DFT results

At the LAK on r2SCAN geometries level, a Ga atom (bonded to 4 O; 3.65 Å from the defect) at an O vacancy holding one H (charge -1; as H on metal; the missing O was bonded to 2 In, 1 Ga and 1 Zn; nearest metals In at 1.9 Å, Ga at 1.9 Å, Zn at 2.0 Å, In at 2.7 Å and Ga at 3.6 Å) in InGaZnO4 (amorphous, quench rate = 270 K/ps) (remark: such values missed their lab check; a learned potential made the glass; it may ionize in a larger cell; metals trap two of the electrons, and in HSE06 such forms are almost never as stable as charge +1) shows a quadrupole coupling C_Q of ⁷¹Ga of -15.2 MHz.
At the LAK on r2SCAN geometries level, a Ga atom (bonded to 4 O at 1.82 to 1.88 Å) in amorphous In-Ga-Zn oxide (In:Ga:Zn = 1:3:2) (defect-free, quenched sample 5) (remark: such values missed their lab check; a learned potential made the glass) shows a quadrupole coupling C_Q of ⁷¹Ga of 7.6 MHz.
At the DFT-r2SCAN level, a Ga atom (bonded to 5 O at 1.85 to 2.05 Å) in amorphous mixed oxide of indium, gallium and zinc in the atomic proportions 1:2:1 (defect-free, quenched sample 4) (remark: such values missed their lab check; a learned potential made the glass) shows a quadrupole coupling C_Q of ⁷¹Ga of 16.5 MHz and a field-gradient asymmetry η of 0.87.
According to HSE06 on r2SCAN geometries, a Ga atom (neighbours O at 1.82, 1.87 and 1.88 Å; H at 1.56 Å; nearest metal Zn at 2.91 Å; 1.56 Å from the defect) at interstitial H (charge -1; as H on metal; nearest metals Ga at 1.6 Å, Zn at 2.1 Å, In at 3.1 Å, Zn at 3.2 Å and In at 3.3 Å) in amorphous mixed oxide of indium, gallium and zinc in the atomic proportions 3:1:2 (remark: such values missed their lab check; a learned potential made the glass; usually not the lowest form at this charge; includes a lasting rearrangement of the glass) has a quadrupole coupling C_Q of ⁷¹Ga of -28.7 MHz and a field-gradient asymmetry η of 0.05.
According to HSE06 on r2SCAN geometries, a Ga atom (bonded to 4 O; 3.76 Å from the defect) at an O vacancy (charge 0; the missing O was bonded to 1 In, 1 Ga and 2 Zn; nearest metals Zn at 1.8 Å, Ga at 2.1 Å, In at 2.5 Å, Zn at 2.6 Å and Zn at 2.9 Å) in amorphous In-Ga-Zn oxide (In:Ga:Zn = 1:1:2) (remark: such values missed their lab check; a learned potential made the glass) has a quadrupole coupling C_Q of ⁷¹Ga of -12.6 MHz.
According to HSE06 on r2SCAN geometries, a Ga atom (bonded to 4 O; 3.75 Å from the defect) at interstitial H (charge -1; as a hydroxyl; nearest metals Zn at 2.4 Å, Zn at 2.5 Å, Zn at 2.6 Å, Zn at 2.8 Å and Ga at 2.8 Å) in amorphous gallium-zinc oxide (2:1 Ga:Zn) (remark: such values missed their lab check; a learned potential made the glass; metals trap two of the electrons, and in HSE06 such forms are almost never as stable as charge +1; includes a lasting rearrangement of the glass) has a quadrupole coupling C_Q of ⁷¹Ga of 14.4 MHz.
According to DFT-r2SCAN, a Ga atom (bonded to 4 O; 3.45 Å from the defect) at interstitial H (charge -1; as H on metal; nearest metals In at 1.8 Å, In at 2.0 Å, Ga at 3.3 Å, Ga at 3.4 Å and Ga at 3.5 Å) in amorphous indium-gallium oxide (3:1 In:Ga) (remark: such values missed their lab check; a learned potential made the glass; usually not the lowest form at this charge; includes a lasting rearrangement of the glass) has a quadrupole coupling C_Q of ⁷¹Ga of -18.8 MHz and a field-gradient asymmetry η of 0.60.
According to DFT-r2SCAN, a Ga atom (bonded to 5 O; 3.82 Å from the defect) at interstitial H (charge -1; as H on metal; nearest metals Ga at 1.6 Å, Ga at 2.6 Å, Ga at 3.1 Å, Ga at 3.2 Å and Ga at 3.3 Å) in amorphous indium-gallium oxide (1:5 In:Ga) (remark: such values missed their lab check; a learned potential made the glass; usually not the lowest form at this charge) has a quadrupole coupling C_Q of ⁷¹Ga of 11.9 MHz and a field-gradient asymmetry η of 0.46.